First-principles data

[ωB97X-D3(BJ)] the gas-phase oxidative addition Ru(cymene) + HCl → RuH(cymene)Cl, cymene: p-cymene: Hirshfeld partial charge on Ru in the reaction product = 0.31 e
[B2GP-PLYP-D3(BJ)//ωB97X-D3(BJ)] gas-phase dissociative electron attachment e⁻ + TiMeCl3 → TiMeCl2⁻ + Cl (remark: not checked against measurements): thermochemical threshold at 0 K = 2.86 eV
[harmonic transition-state theory on rev-vdW-DF2] splitting of chemisorbed CH3N into adsorbed CH3 and a nitrogen adatom on Si-terminated C54-type TiSi2(111) (remark: this method missed its lab check on barriers; a lower minimum than the products' lies just after the saddle): lg(k_rev/s⁻¹) at 300 °C, site-normalised, unit coverages = -3.4
[r²SCAN on r²SCAN+rVV10 geometries] OSG (SiCOH) with two methyl groups per three Si atoms (modeled as Si27C18O45H54), reaction Si-O + NH3 → Si-NH2 + H-O of one molecule with one Si-O bond, single site chosen for a low-energy transition state: bond length 1.64 Å, Si under attack with 3 O and 1 C neighbors, departing O with 2 Si neighbors and a bond angle of 130° (remark: the same calculation in r2SCAN+rVV10 missed its lab check on reaction energies; the glass is a bond-switching model): product-state energy with the free molecule plus empty glass as the zero of energy (negative = more stable) = 0.38 eV